TaRuRhGa [I4̄m2, no. 119] by r2SCAN => imaginary part of the interband dielectric function at 3 eV 31, imaginary part of the interband dielectric function at 5 eV 14
Ti₂RhIr [Fm3̄m, no. 225] by r2SCAN => imaginary part of the interband dielectric function at 3 eV 23, imaginary part of the interband dielectric function at 5 eV 13
AgAl [P21/m] by r2SCAN => imaginary part of the interband dielectric function at 3 eV 16, imaginary part of the interband dielectric function at 5 eV 2.8
Zn7Al [I4/mmm] by r2SCAN => imaginary part of the interband dielectric function at 3 eV 14, imaginary part of the interband dielectric function at 5 eV 1.6
MoNi₄Pt₃ [I4/mmm, no. 139] by r2SCAN => imaginary part of the interband dielectric function at 3 eV 16, imaginary part of the interband dielectric function at 5 eV 5.4
FePt₅Cu₂ [I4/mmm, no. 139] by r2SCAN => imaginary part of the interband dielectric function at 0.5 eV 97, imaginary part of the interband dielectric function at 0.75 eV 78, imaginary part of the interband dielectric function at 1 eV 75, imaginary part of the interband dielectric function at 1.25 eV 54, imaginary part of the interband dielectric function at 1.5 eV 43, imaginary part of the interband dielectric function at 2 eV 30
ZrNi₆Al [P4/mmm, no. 123] by r2SCAN => imaginary part of the interband dielectric function at 3 eV 16, imaginary part of the interband dielectric function at 5 eV 8.5
Ni2PtSe4 [P-1] by r2SCAN => imaginary part of the interband dielectric function at 0.5 eV 41, imaginary part of the interband dielectric function at 0.75 eV 38, imaginary part of the interband dielectric function at 1 eV 31, imaginary part of the interband dielectric function at 1.25 eV 25, imaginary part of the interband dielectric function at 1.5 eV 22, imaginary part of the interband dielectric function at 2 eV 17
ZrPtGa5 [P4/mmm] by r2SCAN => imaginary part of the interband dielectric function at 0.5 eV 47, imaginary part of the interband dielectric function at 0.75 eV 42, imaginary part of the interband dielectric function at 1 eV 34, imaginary part of the interband dielectric function at 1.25 eV 28, imaginary part of the interband dielectric function at 1.5 eV 22, imaginary part of the interband dielectric function at 2 eV 20
MnPd7Te2 [I4/mmm] by r2SCAN => imaginary part of the interband dielectric function at 0.5 eV 49, imaginary part of the interband dielectric function at 0.75 eV 44, imaginary part of the interband dielectric function at 1 eV 41, imaginary part of the interband dielectric function at 1.25 eV 34, imaginary part of the interband dielectric function at 1.5 eV 33, imaginary part of the interband dielectric function at 2 eV 24
Pd₅Si₃ [C2/c, no. 15] by r2SCAN => imaginary part of the interband dielectric function at 3 eV 11, imaginary part of the interband dielectric function at 5 eV 6.9
Co₃PtAl₄ [P4/mmm, no. 123] by r2SCAN => imaginary part of the interband dielectric function at 0.5 eV 32, imaginary part of the interband dielectric function at 0.75 eV 26, imaginary part of the interband dielectric function at 1 eV 15, imaginary part of the interband dielectric function at 1.25 eV 16, imaginary part of the interband dielectric function at 1.5 eV 17, imaginary part of the interband dielectric function at 2 eV 14